## KYN₄H₈ in C2/c
r²SCAN results
remark: has imaginary modes; without LO-TO splitting
highest-frequency Γ mode without LO–TO splitting: 3505 cm⁻¹

## YZnGa in P63/mmc
r²SCAN results
remark: has imaginary modes; without LO-TO splitting
highest-frequency Γ mode without LO–TO splitting: 226 cm⁻¹